First-principles data

an O vacancy with 2 N in place of 2 O beside it near the interface of amorphous SiO2 on amorphous InGaZnO4 (model 2) (0.5 Å into the amorphous InGaZnO4 from interface 2) was studied in HSE06 hybrid DFT (remark: one site in one model; one charge is only metastable; the defect moves or rebonds away from this site; includes a wider rearrangement of the stack; this method missed its lab check), where its transition level above valence band of amorphous InGaZnO4 (0/-1) equals 5.10 eV.